According to PBEsol, orthorhombic InAl3Cu2Ag (Amm2) has a density of states within about 0.4 eV of the Fermi level of 0.358 states/eV per atom.
According to r2SCAN, substitutional Sn on the Al site in tetragonal Al2CuRh3 (P4/mmm) (1 of 8 replaced) has a density of states within about 0.4 eV of the Fermi level of 0.481 states/eV per atom.
According to HSE06, cubic FeTa3 (Pm-3n) has a density of states within about 0.4 eV of the Fermi level of 0.504 states/eV per atom.
According to PBEsol, a neutral vacant Ag site in tetragonal AgAu2Y3 (P4/mmm) (24-atom host supercell) has a density of states within about 0.4 eV of the Fermi level of 0.790 states/eV per atom.
According to HSE06, a neutral vacant O site (3-fold site) in monoclinic ZrLaBa2O6 (C2/m) (30-atom host supercell) has a density of states within about 0.4 eV of the Fermi level of 0.622 states/eV per atom.
According to HSE06+D3(BJ), neutral interstitial S in monoclinic VZr2Hf2S10 (C2/m) (30-atom host supercell) has a density of states within about 0.4 eV of the Fermi level of 0.045 states/eV per atom, a spin polarisation near the Fermi level of 50.10 %, a net spin moment of the cell of 2 μB and a largest spin moment on one atom of 1.640 μB.
According to GAM, Pd3AuZn4 (P4/mmm) has a density of states within about 0.4 eV of the Fermi level of 0.294 states/eV per atom.
At the HSE06 level, hexagonal Ti3N (P6322) (remark: doubtful: the average over energy may be far from the value at the Fermi level itself, and can even change the other way) shows a density of states within about 0.4 eV of the Fermi level of 0.334 states/eV per atom.
At the r2SCAN+D3(BJ)-ATM level, S substituting for N in Zr2TiMo3N6 (P312) (1 in 18) (remark: doubtful: the cells may differ in a second way, such as a distortion that only some of them made, so their differences needn't come from the stated change) shows a density of states within about 0.4 eV of the Fermi level of 0.319 states/eV per atom.
At the r2SCAN level, substitutional Si on the In site (6-fold site) in rhombohedral In4MnCaSe8 (R3m) (1 of 8 replaced) shows a density of states within about 0.4 eV of the Fermi level of 0.104 states/eV per atom, a spin polarisation near the Fermi level of 0.62 %, a net spin moment of the cell of 9.905 μB and a largest spin moment on one atom of 4.509 μB.
According to HSEsol, a neutral vacant Cu site in tetragonal InCu2Pd (P4/mmm) (32-atom host supercell) has a density of states within about 0.4 eV of the Fermi level of 0.285 states/eV per atom.
According to HSE12, neutral interstitial Ag in hexagonal Ag15Pd (P-6m2) (32-atom host supercell) has a density of states within about 0.4 eV of the Fermi level of 0.215 states/eV per atom.
At the rev-vdW-DF2 level, substitutional Cl on the Te site (next to 3 Sn) in trigonal SnHfSe2Te2 (P3m1) (1 of 8 replaced) shows a density of states within about 0.4 eV of the Fermi level of 0.300 states/eV per atom.
According to rVV10, a neutral Sn-on-Hf antisite (site 1 of 4) in monoclinic SnHf4Se9Te (Cm) (30-atom host supercell) has a density of states within about 0.4 eV of the Fermi level of 0.249 states/eV per atom.
According to PBEsol, triclinic NbTa2Hf3C6 (P-1) has a density of states within about 0.4 eV of the Fermi level of 0.275 states/eV per atom.
According to r2SCAN+rVV10, substitutional Br on the S site (site 2 of 4) in monoclinic Y5S7 (C2/m) (1 of 21 replaced) has a density of states within about 0.4 eV of the Fermi level of 0.235 states/eV per atom.
According to HSE06, a neutral N interstitial in Ti5In3 (P63/mcm) (32-atom cell) has a density of states within about 0.4 eV of the Fermi level of 0.728 states/eV per atom.
According to r2SCAN, orthorhombic Al4IrCo3 (Pmmm) has a density of states within about 0.4 eV of the Fermi level of 0.407 states/eV per atom, a shear modulus (Hill average) of 134.1 GPa, a Young's modulus (Hill average) of 331.8 GPa, a Poisson's ratio (Hill average) of 0.237, a longitudinal speed of sound in a polycrystal of 6.838 km/s and a transverse speed of sound in a polycrystal of 4.013 km/s.
At the r2SCAN level, NiPd7B4 (Cm) shows a density of states within about 0.4 eV of the Fermi level of 0.274 states/eV per atom.
At the HSE06 level, tetragonal In2AuPd5 (I4/mmm) (remark: doubtful) shows a density of states within about 0.4 eV of the Fermi level of 0.259 states/eV per atom.
According to PBEsol, substitutional Cu on the Nb site in cubic Laves phase Cr2Nb (1 of 8 replaced) has a density of states within about 0.4 eV of the Fermi level of 0.923 states/eV per atom.
At the BLYP level, orthorhombic Al6Cu3Ni2Pt (Fmm2) shows a density of states within about 0.4 eV of the Fermi level of 0.241 states/eV per atom.
At the vdW-DF-cx level, La2Y3Pd2 (P-1) shows a density of states within about 0.4 eV of the Fermi level of 1.144 states/eV per atom.
At the PBEsol level, substitutional Sn on the Al site in cubic AlCu4Zr (F-43m) (1 of 4 replaced) shows a density of states within about 0.4 eV of the Fermi level of 0.609 states/eV per atom.
At the r2SCAN level, substitutional Si on the In site (4-fold site) in tetragonal Al4In3AuBa2 (P-4m2) (16.7% Si doping) (remark: doubtful) shows a density of states within about 0.4 eV of the Fermi level of 0.319 states/eV per atom.
According to vdW-DF-cx, tetragonal ordered LaIn0.2Al0.8 (P4/mmm) has a density of states within about 0.4 eV of the Fermi level of 0.608 states/eV per atom.
At the r2SCAN+SOC level, substitutional Ta on the Ti site (site 1 of 7) in orthorhombic Nb3Ti13 (Amm2) (1 of 26 replaced) shows a density of states within about 0.4 eV of the Fermi level of 1.310 states/eV per atom.
At the rev-vdW-DF2 level, a neutral vacant Mo site in orthorhombic ordered W0.5Mo0.5GeSi (Amm2) (36-atom host supercell) shows a density of states within about 0.4 eV of the Fermi level of 0.170 states/eV per atom.
At the PBEsol level, a neutral vacant Sn site (4-fold site) in trigonal Sn2In3Au4Sb (P3m1) (30-atom host supercell) shows a density of states within about 0.4 eV of the Fermi level of 0.384 states/eV per atom.
According to r2SCAN, a neutral In vacancy in ScPd2In2 (P-3m1) (30-atom cell) has a density of states within about 0.4 eV of the Fermi level of 0.412 states/eV per atom.
According to LDA, tetragonal Sn3AlAuAg11 (P4/mmm) (remark: doubtful) has a density of states within about 0.4 eV of the Fermi level of 0.285 states/eV per atom.
At the r2SCAN+SOC level, a neutral vacant Zr site (site 2 of 2) in tetragonal Pd12Zr3Mg (P4/mmm) (32-atom host supercell) shows a density of states within about 0.4 eV of the Fermi level of 0.595 states/eV per atom.